Computed values

rhombohedral Nb$_{2}$AlC (R-3m, rhombohedral) was studied in GGA-PBEsol, where its min. optical phonon freq. at Γ (imag. as negative) equals 170.6 cm-1.

hexagonal AgPdGa (P-6m2, hexagonal) was studied in GGA-PBEsol, where its elastic Debye temperature θ$_{D}$ equals 274.5 K.

tetragonal CsLiHgS$_{2}$ (I-4m2, tetragonal) was studied in DD-r2SCANH, where its calculated energy band gap equals 2.7 eV.

tetragonal Zr$_{3}$AgZn$_{2}$ (P4mm, tetragonal) was studied in r²SCAN, where its phonon-induced electrical resistivity parallel to the basal plane at room temperature equals 40.30 micro-ohm cm, its phonon-limited electrical resistivity ρ$_{c}$ at room temperature equals 59.55 micro-ohm cm, its EPC constant λ equals 0.384 and its mean free path l$_{e}$ of conduction electrons at room temperature equals 5.862 nm.